[HSE12] tetragonal ZrTiSi₂Se₂ [P4mm]: theoretical band gap = 0.00 eV
[DD-PBE0] monoclinic C₁₀H₁₀Br₆IN₂P [C2/m]: theoretical band gap = 2.52 eV
[DFT-LDA] tetragonal LiIn₅S₄Se₄ [P4̄2m], -1% axial strain in the [110] direction: theoretical band gap = 1.00 eV
[mBJ] monoclinic MgHg₂S₃ [Cc], -2.4% axial strain in the [010] direction: theoretical band gap = 1.77 eV
[HSEsol] trigonal lanthanum oxysulfide [P3̄m1], lattice fixed to that of Pr₂O₂S: theoretical band gap = 4.22 eV
[HSE06 hybrid DFT] tetragonal InGaAlAs₃ [I4mm]: theoretical band gap = 0.00 eV
[HSE06 hybrid DFT] tetragonal Ba₂NbO₄ [I4/mmm]: theoretical band gap = 0.00 eV
[DFT-LDA] C6H16B2Cl4N2 [P-1], +4.5% biaxial strain in the (001) plane: theoretical band gap = 5.85 eV
[MS0] cubic NaSrTiBiO₆ [F4̄3m], lattice fixed to that of NaSrZrBiO₆: theoretical band gap = 0.59 eV
[DD-r2SCANH] monoclinic NaZrPO₅ [C2/c], (001) in-plane biaxial strain of +2.4%: theoretical band gap = 7.44 eV
[HSE06 hybrid DFT] trigonal Sc₃Ag₂Cu [P3̄m1]: theoretical band gap = 0.00 eV
[PBE0] CaAu2GeS2Se2 [C2], -1.2% biaxial strain in the (100) plane: theoretical band gap = 2.62 eV
[HSE06 hybrid DFT] trigonal TaRu₂P₂ [P3̄m1]: theoretical band gap = 0.00 eV
[DFT (PBEsol)] orthorhombic TiMnRh₂ [Pmmm]: theoretical band gap = 0.00 eV
[HSE06 hybrid DFT] A15 Cr₃Ru: theoretical band gap = 0.00 eV; vs expt.: band gap = 0 eV (Cr3Si type, a metal, no gap)
[HSE06 hybrid DFT] monoclinic In₃GaAl₂N₆ [Pm], Pm configuration, 38% heteroatomic pairs: theoretical band gap = 1.94 eV